Calculated properties

1. ScBiO2S (P4mm): r2SCAN average electron effective mass 0.32 m₀
2. HgNiF6 (R-3): TASK (remark: doubtful) average electron effective mass 4.56 m₀